We ran B3LYP-D4/C-PCM on the intermediate state in Ge-Si bond cleavage by OH⁻(aq) in SiGe represented by the cluster GeH2(SiH3)-SiH3 (6 further explicit waters, etchant at 1 mol/L, direct path with no adduct; at this point: with the bond broken and a new group on the center) and found that its r(Ge–Si_leaving) is 4.178 angstrom, its length of the new Ge-O bond is 1.838 angstrom and its angle θ between the newly formed bond and the bond to the leaving group (LG) is 51 deg.
When the second saddle point on the aqueous OH⁻/N(CH3)4⁺ cleavage path of the Ge-Si bond of GeH(SiH3)2-SiH3 (cluster model of SiGe), OH⁻ attacking (3 further explicit waters, etchant at 1 mol/L, its parts already together, direct path with no adduct; at this point: H transfer) is calculated with B3LYP-D4/C-PCM, the r(Ge–Si_leaving) is 4.132 angstrom and the imaginary-mode frequency ν_i (magnitude) is 1218 1/cm.